Calculated properties

Crystal, Space group, System, Functional, Remark, Result
orthorhombic tridymite (SiO2), C2221, -1% uniaxial strain along [100], non-SCC DFTB (tight binding), -, strain-induced change in total energy 0.196 meV/atom; uniaxial normal stress (compression negative) -0.445 GPa
RuCo3Si8, Cmmm, -0.75% biaxial strain in the (001) plane, DFT (PBEsol), doubtful, strain-induced change in total energy 1.223 meV/atom
YAl2GaN4, Cmmm, "+4.5% biaxial strain in the (010) plane, other dimensions held", PET-OMAD-S (machine-learned potential), -, strain-induced change in total energy 47.36 meV/atom; direction-averaged in-plane stress σip (positive for tension) 14.57 GPa
CdSb, "Pbca, #61", "(001) biaxial strain, ε∥ = +1.5%, ε⊥ = 0", vdW-DF-C09, -, strain-induced change in total energy 4.207 meV/atom; direction-averaged in-plane stress σip (positive for tension) 1.529 GPa
zinc-blende ZnS, "F-43m, #216", -1.5% equibiaxial strain in (110), PET-OMat-S (machine-learned potential), -, strain-induced change in total energy 3.867 meV/atom; direction-averaged in-plane stress σip (positive for tension) -2.070 GPa
Al4P2AsSb, P-42m, -1.2% uniaxial strain along [110], PBE+D3, -, strain-induced change in total energy 1.163 meV/atom; uniaxial normal stress (compression negative) -1.313 GPa
ordered AlP0.5As0.5, "P3m1, #156", +0.5% strain applied along the [11-20] axis, GFN1-xTB (tight binding), -, strain-induced change in total energy 0.151 meV/atom; uniaxial normal stress (compression negative) 0.447 GPa
PbSnO2, R3m, -3% biaxial strain in the (0001) plane, DFT-LDA, -, strain-induced change in total energy 13.71 meV/atom; direction-averaged in-plane stress σip (positive for tension) -4.346 GPa
HfTiO4, C2, -1% biaxial strain in the (001) plane, PET-OMat-S (machine-learned potential), -, strain-induced change in total energy 1.679 meV/atom; direction-averaged in-plane stress σip (positive for tension) -2.100 GPa
Ti2SrBaO6, "P4mm, #99", +1.2% strain applied along the [100] axis, rigid-ion Morse (force field), doubtful, strain-induced change in total energy 0.784 meV/atom; uniaxial normal stress (compression negative) 1.655 GPa
CaB2SnO6, "R-3, #148", -0.5% equibiaxial strain in (10-10), CHGNet 0.3.0 (machine-learned potential), -, strain-induced change in total energy 0.282 meV/atom; direction-averaged in-plane stress σip (positive for tension) -0.769 GPa
KHF2, "I4/mcm, #140", +1.5% strain applied along the [100] axis, DFT-LDA, -, strain-induced change in total energy 0.248 meV/atom; uniaxial normal stress (compression negative) 0.701 GPa
ordered Cd0.75Hg0.25Te, "P3m1, #156", +1% equibiaxial strain in (0001), DFT (PBEsol), -, strain-induced change in total energy 1.390 meV/atom; direction-averaged in-plane stress σip (positive for tension) 0.722 GPa
Cu3AgAs4S4, "Pm, #6", -2% equibiaxial strain in (001), PET-OMat-S (machine-learned potential), -, strain-induced change in total energy 5.315 meV/atom; direction-averaged in-plane stress σip (positive for tension) -2.095 GPa
W7Mo, C2/m, +1.2% biaxial strain in the (001) plane, PET-OMAD-S (machine-learned potential), -, strain-induced change in total energy 6.182 meV/atom; direction-averaged in-plane stress σip (positive for tension) 5.251 GPa
ordered Sn0.25Si0.75, "P3m1, #156", "uniaxial ε_[11-20] = +1.6%, ε⊥ = 0", GFN1-xTB (tight binding), -, strain-induced change in total energy 2.152 meV/atom; uniaxial normal stress (compression negative) 1.791 GPa
AlZr2Ti, "R-3m, #166", -0.8% strain applied along the [11-20] axis, EAM (force field), -, strain-induced change in total energy 0.183 meV/atom; uniaxial normal stress (compression negative) -0.336 GPa
Zn2HfSnO6, R3, -1% biaxial strain in the (0001) plane, DFT (PBEsol), -, strain-induced change in total energy 2.403 meV/atom
V5HfCN5, "P3m1, #156", -1.2% equibiaxial strain in (0001), GFN1-xTB (tight binding), doubtful: it relaxed to a cell whose proportions differ from the given one's by over 8%, strain-induced change in total energy 2.252 meV/atom; direction-averaged in-plane stress σip (positive for tension) -4.172 GPa
GaN5O14, "I-4, #82", +1.5% equibiaxial strain in (001), rev-vdW-DF2, -, strain-induced change in total energy -0.067 meV/atom; direction-averaged in-plane stress σip (positive for tension) 0.357 GPa
ordered GaAs0.5Sb0.5, "Pmc2_1, #26", -2% strain applied along the [100] axis, SevenNet-0+D3(BJ) (machine-learned potential), -, strain-induced change in total energy 1.704 meV/atom; uniaxial normal stress (compression negative) -1.068 GPa
RuCo2NiSi8, Cmmm, -2% biaxial strain in the (001) plane, GFN1-xTB (tight binding), doubtful: it relaxed to a cell whose proportions differ from the given one's by over 8%, strain-induced change in total energy 5.542 meV/atom; direction-averaged in-plane stress σip (positive for tension) -3.070 GPa
monoclinic CoGe, C2/m, +1.6% biaxial strain in the (001) plane, PET-MAD-S 1.6 (machine-learned potential), -, strain-induced change in total energy 6.006 meV/atom; direction-averaged in-plane stress σip (positive for tension) 4.469 GPa
MoWS3Se, "P3m1, #156", -1% equibiaxial strain in (0001), PET-MAD-S 1.6+D3(BJ) (machine-learned potential), -, strain-induced change in total energy 3.529 meV/atom; direction-averaged in-plane stress σip (positive for tension) -3.001 GPa